First-principles data

With r2SCAN+rVV10, we obtain for the band of the C-C stretch of CH2 bonded to C and Si (mixed with the rock of CH3 bonded to C; the higher in wavenumber of 2 such; one mode per cell) at the reacting site after the step O-H* + Si(nPr)Cl3 → O-Si(nPr)Cl2* + HCl on α-Al2O3(0001) (hydroxylated, bridging OH: 15.3 nm⁻²) (cell area 1.4 nm²) (remark: the product may have lower forms) an average length of the stretching bonds of 1.533 Å, a Cartesian interatomic force constant along the bond of 16.8 eV/Å² and a fraction of the band's vibrational character from the assigned motion of 39 %. Calculations on the band of the antisymmetric C-H stretch of CH3 bonded to Ga (4 modes per cell) at the reacting site after the step GaMe3 → GaMe2* + Me* on adsorbate-free Ru(0001) (cell area 1.0 nm²) with r2SCAN+rVV10 (remark: the product may have lower forms) yield an average length of the stretching bonds of 1.093 Å and a Cartesian interatomic force constant along the bond of 30.4 eV/Å². Calculations on the band of the Si-O stretch of OH bonded to Si (mixed with the bend of OH bonded to Si; motion of the slab's own bonds; 7 modes per cell) at the reacting site before the step O-SiMe3* + Al2Me6 → O-Al2Me5* + SiMe4 (earlier: SiMe3(NMe2) binds at O-H and loses NMe2 as HNMe2) on α-cristobalite SiO2(101) with 4.9 single silanols per nm² (1.6 nm² cell) with DFT-PBEsol yield an average length of the stretching bonds of 1.641 Å. Calculations on the band of the antisymmetric B-H stretch of BH2 bonded to two Ge (one mode per cell) at the reacting site after the step B2H6(g) → BH3* + BH3(g) (at two bonded surface atoms (bare Ge and bare Ge)) on otherwise H-covered Si(110) (1.3 nm² cell) with DFT-PBEsol (remark: the product may have lower forms) yield an average length of the stretching bonds of 1.205 Å. With r2SCAN+rVV10, we obtain for the band of the Ga-O stretch of OH bonded to Ga and In (one mode per cell) at the reacting site before the step O-GaMe2* + H2O → O-GaMe(OH)* + CH4 (earlier: GaMe3 binds at O-H and loses Me as CH4) on a-InGaZnO4 terminated by OH at an areal density of 6.9 nm⁻² (cell area 1.2 nm²) (remark: one small patch, and a learned potential made the glass) an average length of the stretching bonds of 1.898 Å and a Cartesian interatomic force constant along the bond of 10.0 eV/Å². With rev-vdW-DF2, we obtain for the band of the Ir-H stretch of IrH bonded to 9 Ir (one mode per cell) at the reacting site after the step OH* → O* + H* (earlier: OH is adsorbed alone) on adsorbate-free Ir(111) (cell area 1.0 nm²) (remark: the product may have lower forms) an average length of the stretching bonds of 1.606 Å. Calculations on the band of the symmetric Mo-C stretch of C bonded to three Mo and O (one mode per cell) at the reacting site after the step CoCp(CO)2 → Co(C5H5)(CO)* + CO* on adsorbate-free Mo(110) (cell area 1.1 nm²) with DFT-PBEsol (remark: the product may have lower forms) yield an average length of the stretching bonds of 2.076 Å. With r2SCAN+rVV10, we obtain for the band of the Al-N stretch of NH2 bonded to Al (the higher in wavenumber of 2 such; one mode per cell) at the reacting site before the step N-H* + HfCl4 → N-HfCl3* + HCl on AlN(10-10) surface with each top-layer Al capped by one NH2 and each top-layer N by one H (cell area 0.9 nm²) an average length of the stretching bonds of 1.829 Å and a Cartesian interatomic force constant along the bond of 15.4 eV/Å².